Simulation summary

beta-Ga2O3, magnesium-germanium pair (Mg_Ga–Ge_Ga), charge +1, spin 1/2, on the Ga site with 4 O at a mean 1.84 Å and the Ga site with 6 O at a mean 2.00 Å, about C1 symmetry, nucleus: Ga with 4 O at 1.82 to 1.91 Å, 3.25 Å from the atom with the most spin / hybrid DFT (HSE06) (remark: the isotropic part lacks core polarization) / isotropic ⁶⁹Ga hyperfine coupling a -38.8 MHz / axial ⁶⁹Ga hyperfine coupling b (A∥ = a + 2b) 0.56 MHz
the gas-phase oxygen transfer IrCp + N2O → IrOCp + N2 / PBE0-D3(BJ)//ωB97X-D3(BJ) (remark: the same calculation in ωB97M-V missed its lab check on transition metals' reaction enthalpies; strong spin-orbit coupling is left out) / reaction enthalpy at 298 K -446.0 kJ/mol
Cu substituting for Si at the Σ3 (112)[1-10] symmetric tilt grain boundary in fluorite CoSi2, 0.96 solute atoms per nm² / DFT (r2SCAN) (remark: not checked against measurements) / segregation energy from the same sort of site in bulk CoSi2 (negative if bound) (most stable site) -1.20 eV
clean hexagonal La2O3(0001), surface O atom (bonded to 3 La, and to C of the adsorbate; 0.4 Å above the adsorbate-free surface's top heavy atom) beside intact adsorbed hexafluoroacetylacetone (enol), areal coverage of 0.83 per square nanometer / r²SCAN+rVV10 / shortest bond length O-La 2.56 Å / longest bond length O-La 2.62 Å / bond length O-C (to the adsorbate) 1.40 Å
diamond(111), with one H on each top C atom, after replacing 4.6 H per nm² by Cl, reaction H(surface) + HCl(g) → Cl(surface) + H2(g), cell area 0.88 nm² / r²SCAN+rVV10 (remark: this method missed its lab check on metals) / mean reaction energy (from zero up to this coverage) 0.64 eV / mean reaction energy (from 1.1 per nm² up to this coverage) 0.65 eV
c-BN, Cu substitutional on B, charge 0, spin 1, about C2v symmetry, nucleus: N with 3 B at 1.49 to 1.53 Å and 1 Cu at 1.79 Å, 1.79 Å from the atom with the most spin, mean of 2 alike / hybrid DFT (HSE06) / net p spin on the atom (in its PAW sphere) 0.100 electrons
SiBr3N(CH3)2 adsorbed on Si-terminated HfSi(210) (axes b < c < a) / r²SCAN+rVV10//rev-vdW-DF2 (remark: the same calculation in rev-vdW-DF2 missed its lab check) / adsorption energy (negative if bound) -1.15 eV / formation energy (against CH4(g), NH3(g), SiH4(g), HBr(g) and H2(g)) -2.00 eV
Si2N2O (amorphous, surface groups per nm²: 1.7 NH2, 3.4 OH, 3.4 NH), etch step (*O)Si(OH)3 + H2O(g) → *OH + Si(OH)4(g) (H2O breaking the last Si-O back bond; once the site has reacted with 2 H2O), at the silicon atom originally bound to oxygen at 1.62, 1.62, 1.63 and 1.63 Å, with the 1.62 Å bond being cleaved, 1.18 nm² slab model / HSE06-D3(BJ)//r²SCAN+rVV10 (remark: r2SCAN+rVV10 missed its lab check on barriers; its edge-sharing tetrahedra may be unusually reactive; one patch of a glass that a learned potential made; one site of one small amorphous model; the surface is metastable, as it has a lower form) / activation barrier (from the adsorbed state) 1.57 eV / transition-state energy (relative to the separated reactants) 1.03 eV / reverse barrier (from the adsorbed products) 1.17 eV
ScAl7N8 in Cm, vanadium (V, which isn't a vacancy) on Al's site, an ordered alloy, on the 2a site with 4 N neighbours at a mean 1.91 Å / DFT (r2SCAN) / local moment on the V atom (charge 0, in its PAW sphere) 1.79 μB / local moment on the V atom (charge -1, in its PAW sphere) 2.29 μB / local moment on the V atom (charge -2, in its PAW sphere) 2.58 μB
(101) surface of α-cristobalite SiO2 with 4.9 Q³ silanols/nm², band of the Si-O stretch of OH bonded to Si (mixed with the motion of the slab's own bonds; the lower in wavenumber of 2 such; one mode per cell) at the reacting site before the step O-HfCl3* + N2H4 → O-HfCl2(NHNH2)* + HCl (earlier: HfCl4 binds at O-H and loses Cl as HCl), simulation cell of 1.6 nm² / rev-vdW-DF2 / mean length of the stretching bonds 1.647 Å
α-GaN, vacancy-silicon pair (Vac_Ga–Si_Ga), ground-state configuration in each charge state / hybrid DFT (HSE06) (remark: not checked against measurements) / transition level above the valence band top at a hydrostatic volume change of -1.5% (-1/-2) 1.933 eV / transition level above the valence band top at a hydrostatic volume change of +1.5% (-1/-2) 1.912 eV / transition level above the valence band top at -2% biaxial strain in the (001) plane (-1/-2) 1.923 eV / transition level above the valence band top at +2% biaxial strain in the (001) plane (-1/-2) 1.780 eV / transition level above the valence band top at -1% strain under uniaxial stress along [100] in the most favourable orientation (-1/-2) 1.901 eV / transition level above the valence band top at +1% strain under uniaxial stress along [100] in the most favourable orientation (-1/-2) 1.886 eV
As vacancy with added Cl near the interface of Al2O3 on cation-terminated In0.5Ga0.5As(001), interface 1 (cation-terminated upper (001) face of In0.5Ga0.5As under Al2O3), 2.0 Å into In0.5Ga0.5As / DFT (r2SCAN) (remark: one site in one model; shallow levels aren't counted) / stable charge across the gap of In0.5Ga0.5As 2 e
a single Zr adatom at a B step (with a triangular microfacet) of Rh(111) / r²SCAN+rVV10 (remark: this method missed its lab check on barriers; the slab's magnetism may be an artefact) / hopping barrier on the upper terrace 0.303 eV / hopping barrier along the step's foot 0.323 eV / barrier for descending the step by a hop, from its upper edge 0.947 eV / Ehrlich-Schwoebel barrier by a hop (descent saddle less terrace saddle) 0.845 eV / barrier for descending the step by exchange, from its upper edge 0.258 eV / Ehrlich-Schwoebel barrier by exchange (descent saddle less terrace saddle) 0.155 eV
quartz-type GeO2, hydrogen-nitrogen pair (H_i–N_O), charge +1, spin 1/2, about C1 symmetry, nucleus: O with 2 Ge at 1.74 to 1.75 Å, 3.27 Å from the atom with the most spin / r²SCAN on HSE06 geometries (remark: in a test radical the isotropic part was over 25% off the all-electron value) / isotropic ¹⁷O hyperfine coupling a -4.24 MHz / axial ¹⁷O hyperfine coupling b (A∥ = a + 2b) -1.97 MHz
AlN(10-10) (clean surface), N atom (bonded to N and O) of intact adsorbed N2O, areal coverage of 1.08 per square nanometer / r²SCAN on r²SCAN+rVV10 geometries (remark: less sure, as electrons probably drifted into a level that the hole pulls down) / Bader charge of N (with the core hole, counting its charge) -0.16 e / adsorbate's gain of Bader electrons with the core hole (which overstates the charge transfer) 0.48
cubic Y2O3 in Ia-3, N on O's site next to Si on Y's site, charge +4, C1 symmetry, local vibrational mode: the 2nd highest of 6 / RPBE at r²SCAN's lattice (remark: its lab check passed, but had no case like this) / harmonic wavenumber 928 cm-1